According to SOGGA, Cr substituting for In in InN [F-43m] (1 in 16) (remark: doubtful: the moment doesn't fit the electron count, so bands are partly filled on this k-mesh) has a cell spin magnetic moment of 2.037 μ_B and a largest single-site spin moment (m$_{max}$) of 1.801 μ_B.
At the DFT (r2SCAN) level, bromine substituting for selenium (6-fold site) in CsCuZrSe$_3$ [No. 63] (1 in 18) shows a cell spin magnetic moment of 1 μ_B and a largest single-site spin moment (m$_{max}$) of 0.346 μ_B.
At the r²SCAN+rVV10 level, indium substituting for manganese (next to 4 Br and 2 S) in MnBiS$_2$Br [No. 12] (1 in 6) (remark: not the ground state) shows a cell spin magnetic moment of 24 μ_B and a largest single-site spin moment (m$_{max}$) of 4.528 μ_B.
According to DFT (PBEsol), a neutral hydrogen-site vacancy in Mg$_2$FeH$_6$ [No. 225] (36-atom cell) has a cell spin magnetic moment of 1 μ_B and a largest single-site spin moment (m$_{max}$) of 0.490 μ_B.
At the hybrid DFT (HSE06) level, silicon substituting for boron in AlBNP [No. 156] (1 in 9) (remark: doubtful) shows a cell spin magnetic moment of 0.250 μ_B and a largest single-site spin moment (m$_{max}$) of 0.007 μ_B.
According to DFT (r2SCAN), gold substituting for copper (4-fold site) in Cu$_3$InO$_6$ [No. 12] (1 in 9) (remark: doubtful: two programs disagree under PBEsol) has a cell spin magnetic moment of 11.81 μ_B.
At the MS0 level, a neutral magnesium-site vacancy in SrMg$_2$WN$_4$ [No. 31] (32-atom cell) shows a cell spin magnetic moment of 2 μ_B and a largest single-site spin moment (m$_{max}$) of 0.359 μ_B.
At the DFT (PBEsol) level, indium substituting for germanium (site 1 of 6) in Ge$_3$Si [No. 160] (1 in 24) (remark: doubtful) shows a cell spin magnetic moment of 0.301 μ_B and a largest single-site spin moment (m$_{max}$) of 0.025 μ_B.
At the DFT (PBEsol) level, a neutral Zn-on-Hf antisite in ZnHfN2 [I-42d] (32-atom cell) (remark: doubtful) shows a cell spin magnetic moment of 0.195 μ_B and a largest single-site spin moment (m$_{max}$) of 0.018 μ_B.
At the HISS level, a neutral nitrogen interstitial (Nᵢ) in orthorhombic UPd₅Al₂ [Fmmm] (supercell of 32 atoms) shows a cell spin magnetic moment of 7.914 μ_B and a largest single-site spin moment (m$_{max}$) of 1.889 μ_B.
At the DFT (PBEsol) level, phosphorus substituting for oxygen in škáchaite (CaCoC$_2$O$_6$) (1 in 24) shows a cell spin magnetic moment of 11 μ_B and a largest single-site spin moment (m$_{max}$) of 2.568 μ_B.
At the DFT (r2SCAN) level, a neutral P vacancy (site 4 of 6) in Ga7AlP8 [Pm] (32-atom cell) shows a cell spin magnetic moment of 1 μ_B and a largest single-site spin moment (m$_{max}$) of 0.159 μ_B.
At the TASK level, tin substituting for vanadium in AlVO$_4$ [No. 12] (1 in 6) shows a cell spin magnetic moment of 1 μ_B and a largest single-site spin moment (m$_{max}$) of 0.649 μ_B.
At the DFT (r2SCAN) level, a neutral hafnium-site vacancy (site 2 of 4) in a sheet of Hf$_4$S$_7$Se (36-atom cell) (remark: doubtful: the moment doesn't fit the electron count, so bands are partly filled on this k-mesh) shows a cell spin magnetic moment of 1 μ_B and a largest single-site spin moment (m$_{max}$) of 0.338 μ_B.
At the DFT (PBEsol) level, cerium substituting for lanthanum in LaAuPb [No. 36] (1 in 8) shows a cell spin magnetic moment of 1 μ_B and a largest single-site spin moment (m$_{max}$) of 0.892 μ_B.
At the DFT (r2SCAN) level, titanium substituting for indium in AgCd$_2$InS$_4$ [No. 121] (1 in 5) shows a cell spin magnetic moment of 0.999 μ_B and a largest single-site spin moment (m$_{max}$) of 0.809 μ_B.
According to hybrid DFT (HSE06), In substituting for S (site 1 of 3) in HfS3 [P21/m] (4.17% In) (remark: doubtful) has a cell spin magnetic moment of 1 μ_B.
According to DFT (r2SCAN), chlorine substituting for selenium (site 1 of 4) in MgCd$_3$Se$_2$Te$_2$ [No. 156] (1 in 12) (remark: doubtful: the moment doesn't fit the electron count, so bands are partly filled on this k-mesh) has a cell spin magnetic moment of 0.556 μ_B and a largest single-site spin moment (m$_{max}$) of 0.035 μ_B.
At the r²SCAN+rVV10 level, cobalt substituting for platinum (site 3 of 3) in PtS [No. 84] (6.25% Co) shows a cell spin magnetic moment of 1 μ_B and a largest single-site spin moment (m$_{max}$) of 1.107 μ_B.
According to DFT (r2SCAN), nitrogen substituting for oxygen (6-fold site) in tetragonal SrTiO$_3$ (1 in 24) has a cell spin magnetic moment of 1 μ_B and a largest single-site spin moment (m$_{max}$) of 0.550 μ_B.
According to DFT (r2SCAN), a neutral indium-site vacancy (site 1 of 2) in CaIn$_2$SnO$_6$ [No. 146] (30-atom cell) has a cell spin magnetic moment of 2.999 μ_B.
At the DFT (r2SCAN) level, nickel substituting for gallium in TlSe-type InGaTe$_2$ (1 in 8) (remark: doubtful: the moment doesn't fit the electron count, so bands are partly filled on this k-mesh) shows a cell spin magnetic moment of 1.903 μ_B and a largest single-site spin moment (m$_{max}$) of 1.107 μ_B.
At the r²SCAN+D3(BJ)-ATM level, a neutral antimony-site vacancy in B$_4$P$_2$AsSb [No. 160] (72-atom cell) shows a cell spin magnetic moment of 1 μ_B and a largest single-site spin moment (m$_{max}$) of 0.392 μ_B.
At the DFT (r2SCAN) level, a neutral O vacancy (site 5 of 6) in Sc2ZnVO6 [P1] (30-atom cell) shows a cell spin magnetic moment of 5 μ_B and a largest single-site spin moment (m$_{max}$) of 1.506 μ_B.